DFT results

compound & symmetry & system & functional & remark & result \\
\hline
corundum-type diindium trisulfide & - & under biaxial strain of +1% in the (10-10) plane & DFT (PBE) & - & energy relative to the unstrained cell 1.290 meV/atom; mean in-plane stress, positive in tension 0.982 GPa \\
low cristobalite (silicon(IV) oxide) & - & +1.5% shear, axes [110] and [001] & DFT (PBEsol) & - & energy relative to the unstrained cell 0.733 meV/atom; shear stress 1.058 GPa \\
L10 CoPd & - & +2% biaxial (001) strain at constant perpendicular cell length & MACE-MPA-0 (machine-learned potential) & - & energy relative to the unstrained cell 11.80 meV/atom; mean in-plane stress, positive in tension 6.708 GPa \\
Pb2SSe & - & atomically thin sheet, in-plane ε_xx = ε_yy = +1% & revPBE & - & energy relative to the unstrained cell 1.856 meV/atom; mean in-plane stress, positive in tension 0.625 N/m \\
CoMnO3 & R-3 & +1.6% biaxial strain in the (0001) plane & DFT (PBEsol) & not the ground state; doubtful & energy relative to the unstrained cell 4.322 meV/atom \\
Sc3RuC4 & Immm & -2% biaxial strain in the (001) plane & PET-MAD-S 1.6 (machine-learned potential) & - & energy relative to the unstrained cell 10.36 meV/atom; mean in-plane stress, positive in tension -7.513 GPa \\
In3GaP4 & P3m1, no. 156 & uniaxially strained by +1% along [1-100] & GFN1-xTB (tight binding) & - & energy relative to the unstrained cell 0.618 meV/atom; uniaxial stress, positive in tension 0.776 GPa \\
Sn2Ge5Si5 & P3m1 & +3% uniaxial strain along [11-20] & DFT (PBE) & - & energy relative to the unstrained cell 7.226 meV/atom; uniaxial stress, positive in tension 3.131 GPa \\
In2GaAlSe6 & R3, no. 146 & uniaxially strained by -1% along [11-20] & PET-MAD-S 1.6 (machine-learned potential) & - & energy relative to the unstrained cell 0.531 meV/atom; uniaxial stress, positive in tension -0.742 GPa \\
Nb4AsP3 & C2, no. 5 & under uniaxial strain of +2.4% in the [010] direction, other dimensions fixed & DFT (PBE) & - & energy relative to the unstrained cell 6.871 meV/atom; uniaxial stress, positive in tension 5.636 GPa \\
AgInI2 & - & atomically thin sheet, +0.8% uniaxial strain along the shortest lattice vector & DFT (PBE) & - & energy relative to the unstrained cell 0.076 meV/atom; uniaxial stress, positive in tension 0.092 N/m \\
MgCd3Te4 & P3m1, no. 156 & under uniaxial strain of +3% in the [11-20] direction, other dimensions fixed & DFT (PBE) & - & energy relative to the unstrained cell 4.815 meV/atom; uniaxial stress, positive in tension 1.527 GPa \\